Compound  System  Method  Remark  Result
amorphous Ta2O5 with 4.7×10¹⁴ OH/cm²  reaction O-H* + Mo(C6H6)2 → O-Mo(C6H6)(C6H6·H)*, 1.27 nm² cell, gas at 10 Pa  transition-state theory on rev-vdW-DF2//r²SCAN+rVV10  this method missed its lab check on sticking probabilities; a lower path may exist; a structure isn't fully relaxed; one patch of a glass that a learned potential made; the slab has a lower form  log₁₀ of the forward reaction rate per surface site (s⁻¹) at 250 °C, back reaction ignored -3.2
Mo (110), bare  reaction MoO2Cl2 → MoO2Cl* + Cl* at a full inhibitor layer of C6H6 (bound by C6H6 → C6H5* + ½ H2; 2.6 per nm²), less one molecule per cell,, 1.54 nm² cell, gas at 10 Pa  transition-state theory on optB88-vdW//r²SCAN+rVV10  not checked against measurements; with estimated vibrations  log₁₀ of the forward reaction rate per surface site (s⁻¹) at 400 °C, back reaction ignored 4.2
amorphous SiO2 with 4.1×10¹⁴ OH/cm²  reaction O-H* + Mo(C6H6)2 → O-Mo(C6H6)(C6H6·H)* at a full inhibitor layer of bis(dimethylamino)dimethylsilane (bound by SiMe2(NMe2)2 + H* → SiC4H12N* + C2H7N; 2.1 per nm²), less one molecule per cell,, 1.45 nm² cell, gas at 10 Pa  transition-state theory on rev-vdW-DF2//r²SCAN+rVV10  not checked against measurements; a spectator ligand has slipped on or left its metal; a structure isn't fully relaxed; one patch of a glass that a learned potential made; the reference layer relaxed to a lower form; the slab has a lower form; with estimated vibrations  log₁₀ of the forward reaction rate per surface site (s⁻¹) at 250 °C, back reaction ignored -13.0
clean (100) surface of TiN  reaction SiH2I2 → SiH2I* + I*, 1.16 nm² cell, gas at 10 Pa  transition-state theory on r²SCAN+rVV10  this method missed its lab check on sticking probabilities; no saddle was found  log₁₀ of the forward reaction rate per surface site (s⁻¹) at 250 °C, back reaction ignored 4.1